Calculated properties

HSE06 hybrid DFT predicts that a C atom (bonded to 1 C at 1.53 Å and 3 Si at 1.92 to 2.03 Å; 0.8 Å from the defect's centre; 1.3 Å into the 4H-SiC from the interface at the Si face (0001) of 4H-SiC) at a regular C-C bond (charge +2; 1.2 Å into the 4H-SiC from the interface at the Si face (0001) of 4H-SiC) in a stack of SiO<sub>2</sub>/4H-SiC stack with (0001) and (000-1) interfaces (model 4) (remark: one small model of the interface; a bond of the stack has broken) has a ground-state IAO charge of C of -0.75 e.